DFT-r2SCAN gives TmNiGa₂ (Cmcm) an atomic volume of 16.4 Å^3/atom.
r²SCAN+rVV10 predicts that Tl₂Pb₃Br₈ (C2/m) has an atomic volume of 38.7 Å^3/atom.
r²SCAN+U predicts that SrFe(SeO4)2 (P-1) has an atomic volume of 13.0 Å^3/atom.
r²SCAN+rVV10 gives Tl5IBr4 (I4/mmm) an atomic volume of 37.2 Å^3/atom.
DFT-r2SCAN predicts that Ce₃Pr₂TbN₆ (C2/m) has an atomic volume of 16.5 Å^3/atom.
r²SCAN+U gives BaSrYWO₆ (P-1) an atomic volume of 14.5 Å^3/atom.
r²SCAN+U predicts that K₄U₃NpO₁₂ (Im-3m) has an atomic volume of 15.9 Å^3/atom.
r²SCAN+rVV10 gives TlH₈Te₂ (C2/m) an atomic volume of 18.8 Å^3/atom.
r²SCAN+rVV10 predicts that Li₂NbBr₆ (R-3) has an atomic volume of 25.8 Å^3/atom.
DFT-r2SCAN gives La₂MgPt₂Zn₃ (Cm) an atomic volume of 20.9 Å^3/atom.
DFT-r2SCAN gives BaCaSbF₇ (P2₁/c) an atomic volume of 16.2 Å^3/atom.
DFT-r2SCAN predicts that CrPt₆Ga (P4/mmm) has an atomic volume of 14.9 Å^3/atom.
r²SCAN+rVV10 predicts that C14H18N2O5 (P-1) has an atomic volume of 8.4 Å^3/atom.
r²SCAN+U+rVV10 predicts that RbInCrBr₆ (P312) has an atomic volume of 34.7 Å^3/atom.
r²SCAN+rVV10 gives La₄Sb₂PS (P2/m) an atomic volume of 30.4 Å^3/atom.
DFT-r2SCAN gives IrPd3Sn4 (Pm) an atomic volume of 19.2 Å^3/atom.
DFT-r2SCAN predicts that Y₃As₂S (Immm) has an atomic volume of 23.5 Å^3/atom.
DFT-r2SCAN predicts that ScPdSn (P-62m) has an atomic volume of 19.8 Å^3/atom.
r²SCAN+rVV10 predicts that CuGaI₃Br (P1) has an atomic volume of 33.6 Å^3/atom.
DFT-r2SCAN gives Sc₄MgAgGa₂ (R-3m) an atomic volume of 19.8 Å^3/atom.
DFT-r2SCAN predicts that Y₂Au₄Al₃ (Cmce) has an atomic volume of 19.2 Å^3/atom.
DFT-r2SCAN gives Cr₃Fe₂N (P4₁2₁2) an atomic volume of 11.1 Å^3/atom.
DFT-r2SCAN gives RaAl₂O₄ (P6₃22) an atomic volume of 15.4 Å^3/atom.
DFT-r2SCAN gives FrLa(CO3)2 (C2/c) an atomic volume of 16.2 Å^3/atom.